According to r2SCAN, In_{Cd}-H_{i} in zinc blende cadmium(II) telluride (net charge 0 e) has a 3-atom average of the Te net atomic charge (Bader) at 2.9 Å from the defect center of -0.60 e, a 3-atom average of the Cd net atomic charge (Bader) at 3.7 Å from the defect center of 0.62 e, a net atomic charge from Bader analysis for one Te atom 3.8 Å from the center of the defect of -0.59 e, a 3-atom average of the Te net atomic charge (Bader) at 4.4 Å from the defect center of -0.58 e, a 2-atom average of the Cd net atomic charge (Bader) at 4.9 Å from the defect center of 0.60 e and a 3-atom average of the Cd net atomic charge (Bader) at 5.6 Å from the defect center of 0.59 e.